DFT results

HSE run on ordered ZnTe₀.₂Se₀.₈ [#119], selenium vacancy (V_Se), Wyckoff position 4f (0, 0.5, 0.65) (remark: further charges may be stable) finished: transition level ε(2+/0) measured from the VBM = 1.15 eV, transition level ε(2+/0) measured down from the CBM = 0.92 eV
r2SCAN with HSE06 band edges run on SrYF₅ [#15], zirconium atom occupying an yttrium lattice site (Zr_Y), at the chemical potential limit most favorable to the defect finished: formation energy for E_F in the middle of the band gap = -2.04 eV
r²SCAN run on LiGe₂N₃ [#36], (010)-oriented surface, terminated by LiGe₂N₂ over N finished: surface relaxation Δz of the outer Ge atoms (relative to the slab center, outward positive) = -0.28 Å, surface relaxation Δz of the outer Li atoms (relative to the slab center, outward positive) = -0.10 Å, surface relaxation Δz of the outer N atoms (relative to the slab center, outward positive) = -0.05 Å
HSE run on zinc-blende SiC, carbon divacancy (V_C–V_C) finished: binding energy (Fermi energy at the valence band edge, positive means attraction) = -1.38 eV, binding energy (Fermi energy at mid-gap, positive means attraction) = -0.14 eV, binding energy (Fermi energy at the conduction band edge, positive means attraction) = 1.55 eV, binding energy (neutral pair from neutral constituents, positive means attraction) = 1.55 eV
r²SCAN run on CdSbS₂Br [#12], (100)-oriented surface, terminated by Sb over S finished: depth of empty surface states below the conduction band minimum = 0.80 eV, isotropic part of the surface stress tensor (positive for tension) = -0.1 N/m
r2SCAN+rVV10 with HSE06 band edges run on Zn₂SnSe₄ [#82], selenium-on-zinc antisite defect (Se_Zn), 2c position, (x, y, z) = (0, 0.5, 0.25) finished: transition level ε(-/2-) measured from the VBM = 1.57 eV, transition level ε(-/2-) measured down from the CBM = 0.20 eV
r2SCAN+U run on MgV₄O₈ [#5] finished: V–O nearest-neighbor distance = 1.77 Å, Mg–O nearest-neighbor distance = 1.97 Å
r2SCAN with HSE06 band edges run on Mg5CdO6 [C2/m], interstitial Mg, in the growth that favours it most (remark: further charges may be stable) finished: formation energy for E_F in the middle of the band gap = 6.52 eV
r2SCAN with HSE06 band edges run on B1 CdS, nitrogen atom occupying a sulfur lattice site (N_S) finished: no. of unpaired electrons for defect charge +2 = 1, no. of unpaired electrons for defect charge -1 = 0.00
HSE run on monoclinic ZrO2 [P21/c], Ge on Zr's site next to N on O's site finished: binding energy (Ge_Zr× + N_O•••• ⇌ (Ge_Zr–N_O)••••, positive means attraction) = 1.66 eV, binding energy (Ge_Zr× + N_O• ⇌ (Ge_Zr–N_O)•, positive means attraction) = 1.29 eV, binding energy (Ge_Zr× + N_O′ ⇌ (Ge_Zr–N_O)′, positive means attraction) = 0.41 eV, binding energy (Ge_Zr′′ + N_O′ ⇌ (Ge_Zr–N_O)′′′, positive means attraction) = -0.59 eV
r²SCAN run on Ba(NO3)Cl [Pnma], (101) surface, ending in 3 O over Ba finished: theoretical surface band gap = 3.28 eV
HSE run on CdAlSbTe [#160], hydrogen interstitial (Hᵢ) finished: transition level ε(+/-) measured from the VBM = 1.02 eV, transition level ε(+/-) measured down from the CBM = 0.76 eV